r2SCAN+U run on K6PuO6 [R-3] finished: mean Bader effective charge QB of K = 0.81 e, mean Bader effective charge QB of Pu = 2.60 e, mean Bader effective charge QB of O = -1.25 e
DFT (r2SCAN) run on monoclinic S6ScSr2Ta [P21/c] finished: pressure coefficient of the band gap dE_g/dP = -13.7 meV/GPa, calculated volumetric deformation potential of the energy gap = 1.04 eV, calculated change in the smallest direct energy gap per unit volumetric strain = 0.91 eV, bulk modulus B = 75.3 GPa